Simulation summary

Q: What does r2SCAN give for InAlP2 (P-4m2) with Cd on 12.5% of the Al sites (1.4×10²¹ cm⁻³) (ordered alloy, periodic array of neutral dopants, at the undoped r2SCAN lattice, no spin-orbit coupling) (remark: not checked against measurements)?
A: The dopant scattering potential for holes (rms matrix element times cell volume, between states 0.78 Å⁻¹ apart and 0.21 eV from the band edge) is 67 eV Å³.

Task: estimate the TASK on r²SCAN geometries result for F-43m InSb containing 9.0×10²⁰ cm⁻³ of Zn_In defects (6.25% of In sites) (neutral dopant repeated periodically, cell clamped at the dopant-free r2SCAN+rVV10 lattice, SO coupling ignored) (remark: not checked against measurements).
Answer: dopant scattering potential for holes (rms matrix element times cell volume, between states 0.68 Å⁻¹ apart and 0.27 eV from the band edge) 43 eV Å³

Task: estimate the r2SCAN result for F-43m BP containing 6.7×10²⁰ cm⁻³ of Si_P defects (1.56% of P sites) (periodic charge-neutral doping, pristine r2SCAN lattice constants, SOC not included) (remark: not checked against measurements).
Answer: dopant scattering potential for holes (rms matrix element times cell volume, between states 0.60 Å⁻¹ apart and 0.33 eV from the band edge) 30 eV Å³

Task: estimate the TASK on r²SCAN geometries result for bulk AlP (F-43m) in which C substitutes for 6.25% of the P (N_C = 1.5×10²¹ cm⁻³) (periodic charge-neutral doping, pristine r2SCAN lattice constants, SOC not included) (remark: not checked against measurements).
Answer: dopant scattering potential for holes (rms matrix element times cell volume, between states 0.81 Å⁻¹ apart and 0.16 eV from the band edge) 25 eV Å³

Q: What does TASK on r²SCAN geometries give for CdTe (F-43m) with Na on 3.12% of the Cd sites (4.5×10²⁰ cm⁻³) (periodic array of neutral dopants, at the undoped r2SCAN+rVV10 lattice, no spin-orbit coupling) (remark: not checked against measurements)?
A: The dopant scattering potential for holes (rms matrix element times cell volume, between states 0.48 Å⁻¹ apart and 0.18 eV from the band edge) is 42 eV Å³.

Task: estimate the HSE06 on r²SCAN geometries result for Mg-substituted InAlP2 (P-4m2, 12.5% of the In sublattice, dopant concentration 1.4×10²¹ cm⁻³) (ordered-alloy model without spin-orbit coupling, periodic arrangement of neutral dopant atoms, undoped bulk r2SCAN cell dimensions) (remark: not checked against measurements).
Answer: dopant scattering potential for holes (rms matrix element times cell volume, between states 0.78 Å⁻¹ apart and 0.21 eV from the band edge) 28 eV Å³

Q: What does r2SCAN give for F-43m ZnTe containing 5.6×10²⁰ cm⁻³ of N_Te defects (3.12% of Te sites) (neutral dopant repeated periodically, cell clamped at the dopant-free r2SCAN+rVV10 lattice, SO coupling ignored) (remark: not checked against measurements)?
A: The dopant scattering potential for holes (rms matrix element times cell volume, between states 0.52 Å⁻¹ apart and 0.21 eV from the band edge) is 66 eV Å³.

Task: estimate the r2SCAN result for Zn-doped InAlP2 (P-4m2, 6.25% of In sites substituted, 6.8×10²⁰ cm⁻³) (ordered-alloy model without spin-orbit coupling, periodic arrangement of neutral dopant atoms, undoped bulk r2SCAN cell dimensions) (remark: not checked against measurements).
Answer: dopant scattering potential for holes (rms matrix element times cell volume, between states 0.55 Å⁻¹ apart and 0.19 eV from the band edge) 40 eV Å³